Calculations on a (100)-oriented surface of tetragonal IrAg8 intermetallic (I4/mmm) with r²SCAN yield a work function φ of 4.29 eV.
With r²SCAN, we obtain for a (100)-oriented surface of tetragonal Ti2NbSi (titanium niobium silicide) (P42/n) a work function φ of 3.86 eV.
Calculations on a (210)-oriented surface of tetragonal La2InGe2 (lanthanum indium germanide) (P4/mbm) with r²SCAN yield a work function φ of 3.61 eV.
Calculations on the (101) surface of Nb4FeP (P4/mcc) with r²SCAN yield a work function φ of 4.01 eV.
With r²SCAN, we obtain for the (210) surface of HfZn (Pm-3m) a work function φ of 4.07 eV.
Calculations on a (10-1)-oriented surface of monoclinic ScHf5N6 (scandium hafnium nitride) (C2/m) with r²SCAN yield a work function φ of 1.98 eV.
Calculations on a (0001)-oriented surface of rhombohedral W7Mo intermetallic (R-3m) with r²SCAN yield a work function φ of 4.12 eV.
With r2SCAN+rVV10, we obtain for the (21-30) surface of Y3GeN2 (P63/mmc) a work function φ of 2.62 eV.
With r2SCAN+rVV10, we obtain for a (010)-oriented surface of orthorhombic MoGa2 intermetallic (Cmcm) a work function φ of 4.36 eV.
Calculations on the (10-10) surface of Fe3NiP2 (P-62m) with r²SCAN yield a work function φ of 4.51 eV.
Measurements on ScB2 (P6/mmm) find a work function of 2.9 eV (298 K). With r²SCAN, we obtain for the (11-22) surface of AlB2-type ScB2 (P6/mmm) a work function φ of 3.67 eV.
Calculations on a (110)-oriented surface of tetragonal TiRh8 intermetallic (I4/mmm) with r²SCAN yield a work function φ of 4.81 eV.
With r²SCAN, we obtain for a (101)-oriented surface of orthorhombic Rb2Au5In3 intermetallic (Ibam) a work function φ of 3.26 eV.
With r²SCAN, we obtain for a (111)-oriented surface of cubic TiTaRu2 intermetallic (Fm-3m) a work function φ of 3.62 eV.
With r²SCAN, we obtain for a (10-10)-oriented surface of hexagonal Zr5Sn3Si (zirconium tin silicide) (P63/mcm) a work function φ of 4.31 eV.
With r²SCAN, we obtain for the (114) surface of Fe3Co (P4/mmm) a work function φ of 4.13 eV.